DFT results

When a neutral cobalt monovacancy (V_{Co}) in Fe2Co in I4/mmm, #139 (simulation box of 27 atoms) is calculated with LDA, the average DOS within approximately ±0.4 eV of the Fermi level is 0.888 states/eV per atom, the spin polarization near the Fermi level is -46.14 %, the total magnetic moment per cell is 60.28 μ_B and the maximum spin magnetic moment on a single atom is 2.603 μ_B.
We ran AM05 on In4BiSb3S8 in R-3m and found that its average DOS within approximately ±0.4 eV of the Fermi level is 0.171 states/eV per atom.
When mercury incorporated on the zinc sublattice (Hg_{Zn}) in Cu6Zn in R-3, #148 (site fraction 1/4) is calculated with HISS, the average DOS within approximately ±0.4 eV of the Fermi level is 0.218 states/eV per atom.
When lithium incorporated on the gallium sublattice (Li_{Ga}) in CaZn3Ga in I4mm, #107 (site fraction 1/5) is calculated with PBEsol, the average DOS within approximately ±0.4 eV of the Fermi level is 0.430 states/eV per atom.
When gallium incorporated on the iron sublattice (Ga_{Fe}) (site 1 of 2) in Fe3O4 in Amm2, #38 (site fraction 1/18) is calculated with HSE06 (remark: doubtful: the cell isn't fully relaxed), the average DOS within approximately ±0.4 eV of the Fermi level is 0.002 states/eV per atom, the total magnetic moment per cell is 5 μ_B and the maximum spin magnetic moment on a single atom is 4.109 μ_B.
We ran vdW-DF-C09 on a neutral indium monovacancy (V_{In}) in LaPd3In2 in P6_3/mmc, #194 (simulation box of 36 atoms) and found that its average DOS within approximately ±0.4 eV of the Fermi level is 0.551 states/eV per atom.
When a neutral Sn-on-Pd antisite (site 2 of 3) in Pd5CuSn2 in Pbam (32-atom cell) is calculated with r2SCAN+SOC, the average DOS within approximately ±0.4 eV of the Fermi level is 0.398 states/eV per atom.
We ran HSE06 on MgY3Zn4 in R-3m and found that its average DOS within approximately ±0.4 eV of the Fermi level is 0.483 states/eV per atom.
When cadmium incorporated on the aluminum sublattice (Cd_{Al}) in Mo5RuAgAl in Pmm2, #25 (site fraction 1/4) is calculated with r2SCAN, the average DOS within approximately ±0.4 eV of the Fermi level is 0.596 states/eV per atom.
We ran r2SCAN+SOC on ScBiRu2O6 in R3, #146 (remark: doubtful: the average over energy may be far from the value at the Fermi level itself, and can even change the other way) and found that its average DOS within approximately ±0.4 eV of the Fermi level is 0.631 states/eV per atom.
When Hf substituting for Sn in Ti3Sn in Pm-3m (1 in 8) is calculated with optB88-vdW, the average DOS within approximately ±0.4 eV of the Fermi level is 1.450 states/eV per atom.
When La2Ni3PtSi4 in P-4m2, #115 is calculated with LDA, the average DOS within approximately ±0.4 eV of the Fermi level is 0.573 states/eV per atom.
When Ti6Ga2C in P4/mmm is calculated with HSE06, the average DOS within approximately ±0.4 eV of the Fermi level is 0.667 states/eV per atom.
We ran LDA on Ni2Cu3Ag3Al2 in Pm and found that its average DOS within approximately ±0.4 eV of the Fermi level is 0.658 states/eV per atom and its maximum spin magnetic moment on a single atom is 0.007 μ_B.
We ran r2SCAN on Ti4MnTe4 in I4/m, #87 and found that its average DOS within approximately ±0.4 eV of the Fermi level is 0.708 states/eV per atom, its spin polarization near the Fermi level is -3.61 % and its maximum spin magnetic moment on a single atom is 3.063 μ_B.
We ran r2SCAN+D3(BJ)-ATM on a neutral strontium monovacancy (V_{Sr}) (site 2 of 2) in Sr3ScIn12 in P4/mmm, #123 (simulation box of 32 atoms) and found that its average DOS within approximately ±0.4 eV of the Fermi level is 0.484 states/eV per atom.
We ran r2SCAN on Ga substituting for Si (site 3 of 5) in VCoNi3Si7 in Amm2 (1 in 14) and found that its average DOS within approximately ±0.4 eV of the Fermi level is 0.260 states/eV per atom.
We ran r2SCAN on BaCu2Ga5 in Immm and found that its average DOS within approximately ±0.4 eV of the Fermi level is 0.299 states/eV per atom.
We ran r2SCAN on Pb substituting for In in Ni2AuIn2 in P4/mbm (1 in 12) and found that its average DOS within approximately ±0.4 eV of the Fermi level is 0.467 states/eV per atom.
When a neutral oxygen monovacancy (V_{O}) (next to 1 Ni and 1 Sb) in Ba3NiSb2O9 in P-3m1, #164 (simulation box of 30 atoms) is calculated with PBEsol (remark: doubtful: the moment doesn't fit the electron count, so bands are partly filled on this k-mesh), the average DOS within approximately ±0.4 eV of the Fermi level is 0.184 states/eV per atom, the spin polarization near the Fermi level is -46.76 %, the total magnetic moment per cell is 3.308 μ_B and the maximum spin magnetic moment on a single atom is 1.533 μ_B.
We ran r2SCAN+rVV10 on copper incorporated on the palladium sublattice (Cu_{Pd}) (site 2 of 4) in Pd9AgSn2 in P4/mmm, #123 (site fraction 1/18) and found that its average DOS within approximately ±0.4 eV of the Fermi level is 0.628 states/eV per atom.
We ran AM05 on BaSrCd2Hg2 in Imm2, #44 and found that its average DOS within approximately ±0.4 eV of the Fermi level is 0.684 states/eV per atom.
We ran PBEsol on a neutral hafnium monovacancy (V_{Hf}) in HfZrFe4 in F-43m, #216 (simulation box of 24 atoms) and found that its average DOS within approximately ±0.4 eV of the Fermi level is 0.946 states/eV per atom, its spin polarization near the Fermi level is -6.82 %, its total magnetic moment per cell is 22.93 μ_B and its maximum spin magnetic moment on a single atom is 1.839 μ_B.
We ran r2SCAN on gold incorporated on the iridium sublattice (Au_{Ir}) in Y5Ir3 in P6_3/mcm, #193 (site fraction 1/12) and found that its average DOS within approximately ±0.4 eV of the Fermi level is 0.707 states/eV per atom.
We ran BEEF-vdW on barium incorporated on the lanthanum sublattice (Ba_{La}) in LaIr2Zn2B in P4/mmm, #123 (site fraction 1/4) and found that its average DOS within approximately ±0.4 eV of the Fermi level is 0.340 states/eV per atom.
When V6RhCu in Pm-3, #200 is calculated with PBEsol, the average DOS within approximately ±0.4 eV of the Fermi level is 1.063 states/eV per atom.
We ran r2SCAN+rVV10 on Co5NiSe8 in I-4m2, #119 and found that its average DOS within approximately ±0.4 eV of the Fermi level is 0.612 states/eV per atom.
When Ag substituting for Bi in Au4InBiSb2 in I4/mmm (1 in 4) is calculated with PBEsol, the average DOS within approximately ±0.4 eV of the Fermi level is 0.467 states/eV per atom.
When a neutral gallium-on-zirconium antisite (Ga_{Zr}) in Zr4ZnGa in I422, #97 (simulation box of 24 atoms) is calculated with PBEsol, the average DOS within approximately ±0.4 eV of the Fermi level is 0.965 states/eV per atom.
We ran LDA on Al2NAs in P3m1, #156 and found that its average DOS within approximately ±0.4 eV of the Fermi level is 0.093 states/eV per atom.
When CoPtNi2Si2 in P4mm is calculated with r2SCAN, the average DOS within approximately ±0.4 eV of the Fermi level is 0.657 states/eV per atom.
When gold incorporated on the zinc sublattice (Au_{Zn}) (next to 8 Y and 6 Zn) in Y6RhZn5 in C2/m, #12 (site fraction 1/15) is calculated with r2SCAN+D3(BJ), the average DOS within approximately ±0.4 eV of the Fermi level is 0.593 states/eV per atom.